DFT results

Q: What does ωB97X-D3(BJ) give for the post-reactive complex in the gas-phase abstraction reaction of NbBr5 with SiH3 to give NbBr4 and SiH3Br (doublet)?
A: The distance between the Nb and Br atoms whose bond is broken in the reaction is 2.87 Å, the MBO(Nb–Br) for the bond broken during the reaction is 0.35, the d(Si–Br) for the bond formed by the reaction is 2.26 Å and the Si-Br MBO (bond formed on reaction) is 0.98.

Task: estimate the ωB97X-D3(BJ) result for gaseous NbBr (name: niobium monobromide).
Answer: internuclear separation R(Nb–Br) 2.441 Å

Q: What does ωB97X-D3(BJ) give for the transition state of the gas-phase protolysis NbBr5 + HCOOH → Nb(HCOO)Br4 + HBr (singlet path)?
A: The r_Nb–Br (breaking bond) is 2.99 Å, the MBO(Nb–Br) for the breaking bond is 0.39, the r_H–O (breaking bond) is 3.89 Å, the MBO(H–O) for the breaking bond is 0.00, the forming Nb–O bond length is 1.88 Å and the Mayer bond order of the developing niobium–oxygen bond is 1.01.

Task: estimate the ωB97X-D3(BJ) result for the bimolecular gas-phase exchange NbBr5 + AlI3 → NbBr4I + AlBrI2.
Answer: r(Nb–Br) of the reacting bond in the first reactant 2.45 Å, Mayer bond index for the Nb-Br bond that reacts in the first reactant 1.16, q(Nb) (Hirshfeld, reactant 1) 0.61 e, separation between the Al and I atoms of the second reactant's reacting bond 2.43 Å, Al–I Mayer bond order in the second reactant (reacting bond) 1.29 and q_Hirshfeld(Al) in reactant 2 0.35 e

Q: What does ωB97X-D3(BJ) give for gaseous NbBr⁺ (quartet, cation of: niobium monobromide)?
A: The internuclear separation R(Nb–Br) is 2.324 Å.

Q: What does ωB97X-D3(BJ) give for the gas-phase TS for protolytic formation of Nb(NH2NH)Br4 from NbBr5 and N2H4 with release of HBr (singlet path, step 1 of 2)?
A: The distance between the Nb and Br atoms whose bond is broken in the reaction is 3.72 Å, the MBO(Nb–Br) for the bond broken during the reaction is 0.17, the distance between the H and N atoms whose bond is broken in the reaction is 1.05 Å, the MBO(H–N) for the bond broken during the reaction is 0.81, the d(Nb–N) for the bond formed by the reaction is 2.18 Å and the Nb-N MBO (bond formed on reaction) is 1.22.

Q: What does ωB97X-D3(BJ) give for the gas-phase ligand exchange NbBr5 + AlH3 → NbHBr4 + AlH2Br?
A: The r(Nb–Br) of the reacting bond in the first reactant is 2.45 Å, the Mayer bond index for the Nb-Br bond that reacts in the first reactant is 1.16, the q(Nb) (Hirshfeld, reactant 1) is 0.61 e, the separation between the Al and H atoms of the second reactant's reacting bond is 1.59 Å, the Al–H Mayer bond order in the second reactant (reacting bond) is 0.95 and the q_Hirshfeld(Al) in reactant 2 is 0.49 e.